First-principles data

Compound; Symmetry; Case; Functional; Density of states within about 0.4 eV of the Fermi level [states/eV per atom]
Ge3Y5; P6_3/mcm, No. 193; Ga-on-Ge substitution, site fraction 1/12; DFT-HSE06; 0.406